| crystal | space group | system | theory | remark | surface energy [J/m2] | experiment |
|---|---|---|---|---|---|---|
| trigonal FeIO₆Rb | P312 | (112̄0) facet, 10.1 Å film | HSE06 hybrid DFT | - | 0.63 | - |
| orthorhombic Hf₂NZr | Cmmm | (100) facet, 9.6 Å film | N12 | doubtful: it includes the strain energy of another functional's geometry | 2.00 | - |
| orthorhombic Au₂BiIn₂ | Cmc2₁ | (100) facet, 8.6 Å film | r2SCAN meta-GGA | - | 0.59 | - |
| hexagonal AuC₂SbTi₄ | P6̄m2 | (112̄0) facet, 7.8 Å film | HSE06 hybrid DFT | doubtful: it includes the strain energy of another functional's geometry | 1.85 | - |
| tetragonal Ag₂Al₂La | I4/mmm | (100) facet, 9.0 Å film | HSE12s | doubtful: it includes the strain energy of another functional's geometry | 1.21 | - |
| orthorhombic CuInTe₂ (copper indium ditelluride) | Pmn2₁ | (100) facet, 6.6 Å film | r2SCAN meta-GGA | - | 0.31 | - |
| tetragonal CaCo₂Sb₂ | I4/mmm | (101) facet, 11.8 Å film | optPBE-vdW | doubtful: it includes the strain energy of another functional's geometry | 1.04 | - |
| monoclinic Ni₈P₂Sc | C2/m | (001) facet, 6.7 Å film | r2SCAN meta-GGA | - | 2.05 | - |
| orthorhombic CuSn₂Sr | Cmcm | (001) facet, 4.5 Å film | HSE06 hybrid DFT | doubtful: it includes the strain energy of another functional's geometry | 0.74 | - |
| rhombohedral NiO₆PtSr₂ | R3̄ | (112̄0) facet, 11.1 Å film | r2SCAN meta-GGA | - | 1.19 | - |
| Au3Cu | Pmmn | (001) surface, 9.8 Å film | DFT (PBEsol) | - | 1.09 | - |
| monoclinic Br₃LiSn | P2₁/m | (010) facet, 4.3 Å film | r2SCAN meta-GGA | - | 0.09 | - |
| tetragonal RbCaCl₃ (rubidium calcium trichloride) | P4/mbm | (100) facet, 3.7 Å film | DFT (PBEsol) | - | 0.28 | - |
| tetragonal HfIr₅Ta₄ | P4/mmm | (110) facet, 8.1 Å film | r2SCAN+SOC | doubtful: it includes the strain energy of another functional's geometry | 2.83 | - |
| Na2AgCl3 | I4/mmm | (110) surface, 11.1 Å film | LAK | doubtful: it includes the strain energy of another functional's geometry | 0.25 | - |
| TiRu3P2 | Pmc21 | (110) surface, 9.8 Å film | vdW-DF3-opt2 | doubtful: it includes the strain energy of another functional's geometry | 2.49 | - |
| tetragonal PdSi₃Sr | I4mm | (100) facet, 8.5 Å film | PET-OMAD-S (machine-learned potential) | - | 0.90 | - |
| body-centered tetragonal elemental tin | I4/mmm | (101) facet, 7.7 Å film | DFT (PBEsol) | - | 0.46 | Sn (phase not stated): mean surface energy = 0.68 J/m² (at melting point) |
| Au8Al | I4/mmm | (101) surface, 3.6 Å film | r2SCAN meta-GGA | - | 1.07 | - |
| orthorhombic CuKS | Pnma | (001) facet, 15.5 Å film | r2SCAN meta-GGA | - | 0.37 | - |
| CdHg2STe2 | Cmc21 | (010) surface, 7.7 Å film | PET-OMat-S (machine-learned potential) | - | 0.13 | - |
| Ta2Ir2AlSb | I-42d | (110) surface, 6.4 Å film | PET-MAD-S 1.6 (machine-learned potential) | - | 2.19 | - |
| trigonal Co₇Ti₅ | P3̄m1 | (101̄0) facet, 8.2 Å film | MEAM (force field) | - | 2.73 | - |
| orthorhombic Ti₃W₄ | Fmm2 | (010) facet, 11.3 Å film | AM05 | doubtful: it includes the strain energy of another functional's geometry | 2.95 | - |